Formula, System, Functional, Zero-point vibrational energy [eV]
gaseous La(OAc)3, name: tris(acetato)lanthanum, ωB97X-D3(BJ), 4.170